RPBE ΔSCF on r2SCAN+rVV10 geometries predicts that an O atom (bonded to O, and to Co of the surface; one of 2 alike) of intact adsorbed O3 on bare Co(0001) surface (θ = 1.19 nm⁻²) (remark: at best metastable, as a reacted form is lower) has a core-level O 1s binding energy (from the Fermi level, calibrated to one measured line) of 530.62 eV.
r2SCAN ΔSCF on r2SCAN+rVV10 geometries gives a Mo atom (bonded to 2 O and 2 Cl, and to O of the surface) of intact adsorbed MoO2Cl2 on hydroxyl-covered MgO(111) bearing 13.1 bridge-bonded OH per nm² (θ = 1.09 nm⁻²) (remark: not checked against measurements; a bond of the surface opens; less sure for a transition metal in a compound) an initial-state part of the Mo 3d5/2 shift (relative to Mo bonded to 2 O and 2 Cl in gaseous MoO2Cl2) of -2.43 eV.
r2SCAN meta-GGA gives an O atom (bonded to 3 In; 3.68 Å from the defect) at an O vacancy (charge 0; the missing O was bonded to 2 In, 1 Ga and 1 Zn; nearest metals In at 1.4 Å, Ga at 1.7 Å, In at 2.5 Å, Zn at 2.6 Å and In at 3.5 Å) in amorphous multicomponent oxide with In, Ga and Zn cations in a mole ratio of 10:1:1 (remark: not checked against measurements; a learned potential made the glass; with the core hole its sign may differ) an initial-state O 1s binding-energy shift (relative to its element's mean in the defect-free film) of -0.22 eV and an initial-state O 1s binding-energy shift (relative to the same atom without the defect) of -0.18 eV.
RPBE//rev-vdW-DF2 gives atomic N adsorbed on Ru(0001) precovered with 1.3 dmpd per nm² (1.59 nm² cell, dmpd: 2,4-dimethylpentadienyl) (remark: the same calculation in rev-vdW-DF2 missed its lab check on clean surfaces; the clean surface's cell may differ in width) a change in adsorption energy from the clean surface (positive if weaker) of -0.02 eV.
rev-vdW-DF2 gives the conversion of Ta(CH₃O)₃(NH₂)* + H* to Ta(CH₃O)₂(NH₂)* + CH₃OH* on the N termination of ε-TaN(101̄1) (remark: this method missed its lab check; a much lower path may exist; only an estimate, as no saddle converged) an activation barrier from the separately adsorbed reactants of 2.26 eV.
HSE06-D3(BJ)//r2SCAN+rVV10 predicts that the reaction O-B(OiPr)2* + H2O → O-B(OH)(OiPr)* + iPrOH (co-reactant's ligand exchange; following O-H* + B(OiPr)3 → O-B(OiPr)2* + iPrOH; the grafted B is bonded to one O of the surface) on α-cristobalite SiO2(101) with 4.9 single silanols per nm² (1.63 nm² cell) has a lowest unoccupied level of the slab (after the step, with any gaseous product gone, relative to vacuum) of -1.42 eV.
ωB97M-V/SMD//B3LYP-D4 with 12 explicit outer waters predicts that [Fe(C₈H₄O₄)(H₂O)₄]⁺ in aqueous solution (octahedral, sextet, ligand bound by 2 carboxyl O; ligand, in any protonation state: phthalate) has a total intrinsic atomic orbital charge on the outer waters of 0.52 e.
HSE06 hybrid DFT predicts that interstitial Pd in HfZrO4 (space group P-1) (an ordered alloy, with the pure elements as reservoirs) (remark: a lower state may be missing; a hybrid suits this metal reservoir poorly; not checked against measurements) has a formation energy with Fermi level at valence band top (charge -2) of 13.72 eV.
PBEsol on rescaled r2SCAN geometries gives an extra Cl atom in amorphous Ti37Al27C36 (mean over cells, without zero-point energy) (remark: not checked against measurements; a site's energy may be too low, if the glass itself settled; a most stable site has a host atom moved to another place, and a lower one may have been missed; the glass itself settled at a site, which makes this unsure; a learned potential made the glass) a solution energy at the most stable site (per atom, from Cl2 gas) of -0.93 eV.
r2SCAN on HSE06 geometries predicts that Ir replacing Ga in indium gallium zinc oxide (InGaZnO₄) (space group P2/m) (Ga and Zn ordered in rows, charge 0, spin 1, about Cs symmetry, nucleus: O with 2 Zn at 1.96 Å, 1 Ga at 2.04 Å and 1 Ir at 2.10 Å, 2.1 Å from the atom with the most spin) (remark: in a test radical the isotropic part was over 25% off the all-electron value) has an isotropic ¹⁷O hyperfine coupling a of -55.6 MHz and an axial ¹⁷O hyperfine coupling b (A∥ = a + 2b) of -8.37 MHz.
r2SCAN-D4/SMD//B3LYP-D4 gives the aqueous cleavage of the Si-O bond of Si-OH at a bridgehead of the cage Si(OSiH2O)3SiH (a cluster model of SiO2) by acid hydrolysis with H3O⁺ (3 additional explicit water molecules, 1 M etchant, associative mechanism) (remark: this method missed its lab check; the change with temperature is unreliable; probably too high, as the hydronium must stay beside the bond) a log10 of the Eyring rate per bond in s⁻¹ (80 °C, 1 mol/L of etchant) of -0.7 and a log10 of the Eyring rate per bond in s⁻¹ (160 °C, 1 mol/L of etchant) of -0.1.
harmonic transition-state theory on rev-vdW-DF2 predicts that the decomposition of the HCl adsorbate to Cl and H adatoms on aluminum-terminated Ni₂Al₃(101̄1) (remark: this method missed its lab check on barriers) has a log10 of the forward rate constant in s⁻¹ (200 °C) of 12.3, a log10 of the forward rate constant in s⁻¹ (300 °C) of 12.2, a log10 of the forward rate constant in s⁻¹ (400 °C) of 12.2, a log10 of the backward rate constant in s⁻¹ (300 °C, per site at unit coverages) of -6.0 and a log10 of the reaction probability per collision from the gas (300 °C) of -0.1.
r2SCAN meta-GGA gives S replacing P neighboring the In vacancy in zinc-blende indium(III) phosphide (global-minimum configuration found for each charge state) a relaxation volume (charge -1, Fermi level at the valence band top) of -15.6 Å³, a relaxation volume (charge -1, Fermi level at the conduction band bottom) of -29.3 Å³, a slope of the formation energy with tensile biaxial strain in the (001) plane (charge -1, Fermi level at the valence band top, minimum over orientations) of 44 meV/%, a slope of the formation energy with tensile biaxial strain in the (001) plane (charge -1, Fermi level at the valence band top, maximum over orientations) of 69 meV/%, a slope of the formation energy with tensile strain under uniaxial stress along [110] (charge -1, Fermi level at the valence band top, minimum over orientations) of 14 meV/% and a slope of the formation energy with tensile strain under uniaxial stress along [110] (charge -1, Fermi level at the valence band top, maximum over orientations) of 55 meV/%.
RPBE ΔSCF on r2SCAN+rVV10 geometries predicts that a surface Rh atom (bonded to 9 Rh, and to C of the adsorbate; 0.2 Å above the adsorbate-free surface's top heavy atom; one of 2 alike) beside the adsorbed product of the step ZnEt* → Zn* + Et* (earlier: ZnEt2 dissociates at its bond to Et) on bare Rh(111) (coverage 1.01 per nm²) (remark: its lab check passed, but had no case like this; the product may have lower forms) has a core-level Rh 3d5/2 binding energy (from the Fermi level, calibrated to one measured line) of 307.07 eV and a core-level Rh 3d5/2 binding-energy shift (relative to the substrate's own line) of -0.15 eV.
rev-vdW-DF2 predicts that vanadium on Mo's site in free-standing monolayer MoSi2N4 (remark: not checked against measurements) has a formation energy when neutral (from bcc V and bcc Mo) of -0.01 eV.
HSE06 hybrid DFT gives a Ge atom (bonded to 2 Ge at 2.46 Å and 1 Si at 2.46 Å; 3.6 Å from the defect's centre; 4.7 Å into the Si0.5Ge0.5 from the interface) at a Si vacancy (charge -2; 2.1 Å into the Si0.5Ge0.5 from the interface) in a stack of coherent epitaxial Si₀.₅Ge₀.₅ film on Si(001) (remark: one small model of the interface) an intrinsic-atomic-orbital (IAO) charge of Ge (ground state) of -0.17 e.
harmonic transition-state theory on RPBE//rev-vdW-DF2 predicts that the reaction SiH3Cl* → SiH3* + Cl* on Si-terminated tetragonal MoSi2(112) precovered with 1.8 C6H6 per nm² (1.65 nm² cell) (remark: the reactant is unbound in this method, so this means little) has a log10 of the forward rate constant in s⁻¹ (200 °C) of 3.1, a log10 of the forward rate constant in s⁻¹ (300 °C) of 4.5 and a log10 of the forward rate constant in s⁻¹ (400 °C) of 5.5.
RPBE-D3//r2SCAN+rVV10 gives NH₂ on the SrO-terminated, hydroxylated tetragonal SrTiO₃(001) surface (3.3 nm⁻² OH bridging two Sr atoms, 3.3 nm⁻² lattice OH) (molecular adsorption, coverage 0.83 nm⁻²) (remark: not checked against measurements; the real surface's reconstruction is left out; the surface is metastable, as it has a lower form) an adsorption energy (negative if bound) of -0.70 eV.
ωB97M-V/SMD//B3LYP-D4 predicts that the transition state in the aqueous oxidation of the Si-H bond of Si(SiH3)3-H (a cluster model of silicon) by H2O2 (3 further explicit waters, etchant at 1 mol/L, one-step oxidation; at this point: Si-O forms, H-O forms, Si-H breaks and O-O breaks) has a Si-H Wiberg bond order (bond to the leaving group) of 0.70, an intrinsic atomic orbital charge on the central Si of 0.32 e, an intrinsic atomic orbital charge on the leaving H of -0.11 e and a Si-O Wiberg bond order (forming bond) of 0.38.
optB88-vdW//rev-vdW-DF2 gives Pt(CH₃)₂(CO)₂ adsorbed on Si-terminated PtSi(011) (axes b < a < c) with 5.7 I per nm² adsorbed beforehand (lateral cell area: 1.58 nm²) (remark: the same calculation in rev-vdW-DF2 missed its lab check on clean surfaces; the surface itself rearranges) an adsorption energy (negative if bound) of -0.59 eV.
HSE06 band edges on the r2SCAN+rVV10 line-up predicts that a short-circuited TiC(111)/ZnO(0001)/TiC(111) capacitor with a wurtzite film and C-terminated electrodes (8 cation layers thick, rock-salt TiC strained to match the film, abrupt interfaces, single domain) (remark: this method missed its lab check; the electrode is strained by up to 5.7%; an electrode reconstructed; sensitive to the k-mesh; a band edge is near the Fermi level in r2SCAN+rVV10, so carriers may spill into the film) has an electron barrier (interface that the polarization points away from) of -0.76 eV, an electron barrier (interface that the polarization points toward) of 0.10 eV, a hole barrier (interface that the polarization points away from) of 3.31 eV and a hole barrier (interface that the polarization points toward) of 2.45 eV.
binary-encounter-Bethe (BEB) theory on G0W0 levels//ωB97X-D3(BJ) gives gaseous HfCpH (name: (cyclopentadienyl)hydridohafnium) (remark: not checked against measurements; a ground state's spin is unsure; spin-contaminated; a structure keeps a stray imaginary mode) a peak total electron-impact ionization cross section of 18.6 Å² and an electron energy at the peak of the ionization cross section of 64 eV.
HISS gives vacant Ga site near the interface of pseudomorphic In₀.₅Ga₀.₅As on InP(001) (5.2 Å deep in In₀.₅Ga₀.₅As, measured from interface 1, 4-fold coordinated by As) (remark: one site in one model; the defect moves or rebonds away from this site; a broken-symmetry spin state; the same calculation in HSE06 missed its lab check) an effective correlation energy U (charge -1) of -0.09 eV.
r2SCAN on HSE06 geometries predicts that Hf replacing Al neighboring N replacing O in theta-aluminium oxide (charge -1, spin 1/2, on the Al site with 6 O at a mean 1.93 Å and the O site with 4 Al at a mean 1.93 Å, about Cs symmetry, nucleus: Al with 6 O at 1.80 to 1.97 Å, 3.06 Å from the atom with the most spin, mean of 2 alike) (remark: the isotropic part lacks core polarization) has an isotropic ²⁷Al hyperfine coupling a of 63.9 MHz and an axial ²⁷Al hyperfine coupling b (A∥ = a + 2b) of 1.75 MHz.